Computed values

Within DFT (r2SCAN), a 2D sheet of MnBi2Te4 is found to have an ionization energy of 5.10 eV.
A neutral Te vacancy in a sheet of MoSTe (in-plane strain εxx = εyy = +1%, 36 atoms per cell) was studied in DFT-PBE (remark: doubtful), where its ionization energy equals 4.40 eV.
The (11-20) surface of La2SSe2 (space group P-6m2) (4.6 Å film) was studied in DFT-PBEsol, where its ionization energy equals 4.54 eV.
SnSi2(11-20) surface (space group P3m1, #156) (film thickness: 6.2 Å, termination: H) was studied in HSE06@PBE, where its ionization energy equals 5.13 eV.
A 2D sheet of 2H-tungsten ditelluride (space group P63/mmc, #194) (2-layer slab) was studied in rVV10, where its ionization energy equals 4.79 eV.
Mg2Cd2HgTeSe4(100) surface (space group C2, #5) (9.7 Å slab) was studied in DFT (r2SCAN), where its ionization energy equals 6.09 eV.
Within DFT (r2SCAN), Sc2S2Se(100) surface (space group I-4m2, #119) (7.6 Å slab) is found to have an ionization energy of 6.05 eV.
A 2D sheet of Janus SnSSe (space group P3m1, #156) (3-layer slab) was studied in PBE+rVV10L (remark: doubtful), where its ionization energy equals 6.37 eV.
Within PBEsol+D3(BJ), Zn3S2Se(100) surface (space group Imm2, #44) (9.6 Å slab) is found to have an ionization energy of 6.02 eV.
Within DFT-PBEsol, Si2GeSn(11-20) surface (space group P3m1, #156) (film thickness: 6.1 Å, termination: H) is found to have an ionization energy of 5.04 eV.
The (100) surface of β-Ga2O3 (space group C2/m) (6.0 Å film) was studied in revPBE+D3(BJ), where its ionization energy equals 7.03 eV.
Within r²SCAN+rVV10, a 2D sheet of Bi2SSeTe (space group R3m, #160) (3-layer slab) (remark: doubtful) is found to have an ionization energy of 6.01 eV.